## a-InGaZnO₄ (cooling rate 3 K/ps), In atom (bonded to 6 O at 2.09 to 2.34 Å), quenched structure 5, no defects
DFT (r2SCAN) results
remark: such values missed their lab check, which had only other elements; a learned potential made the glass; the sign means little, as η is near 1
¹¹⁵In quadrupolar coupling constant C_Q: -108 MHz
electric field gradient asymmetry parameter: 1

## amorphous In2O3, In atom (bonded to 5 O; 3.99 Å from the defect) at interstitial H (charge +1; as a hydroxyl; nearest metals In at 2.5 Å, In at 2.5 Å, In at 2.7 Å, In at 2.8 Å and In at 2.9 Å)
DFT (r2SCAN) results
remark: such values missed their lab check, which had only other elements; a learned potential made the glass
¹¹⁵In quadrupolar coupling constant C_Q: -107 MHz
electric field gradient asymmetry parameter: 0.54

## amorphous In-Ga mixed oxide with a molar In-to-Ga ratio of 3:1, In atom (bonded to 6 O; 3.21 Å from the defect) at an O vacancy (charge +2; the missing O was bonded to 1 In and 2 Ga; nearest metals Ga at 2.0 Å, Ga at 2.1 Å, In at 2.2 Å, Ga at 3.2 Å and In at 3.2 Å)
HSE06 on r²SCAN geometries results
remark: such values missed their lab check, which had only other elements; a learned potential made the glass
¹¹⁵In quadrupolar coupling constant C_Q: -255 MHz

## In-Ga-Zn oxide (amorphous, 2:1:1 metal atomic ratio), In atom (bonded to 6 O at 2.10 to 2.34 Å), quenched structure 2, no defects
LAK on r²SCAN geometries results
remark: such values missed their lab check, which had only other elements; a learned potential made the glass
¹¹⁵In quadrupolar coupling constant C_Q: -100 MHz

## amorphous In-Zn mixed oxide with a molar In-to-Zn ratio of 1:2, In atom (bonded to 5 O; 3.61 Å from the defect) at an O vacancy holding two H (charge 0; as two H on metals; the missing O was bonded to 2 In and 2 Zn; nearest metals Zn at 1.9 Å, In at 2.1 Å, In at 2.2 Å, Zn at 3.0 Å and Zn at 3.3 Å)
HSE06 on r²SCAN geometries results
remark: such values missed their lab check, which had only other elements; a learned potential made the glass; the sign means little, as η is near 1
¹¹⁵In quadrupolar coupling constant C_Q: -138 MHz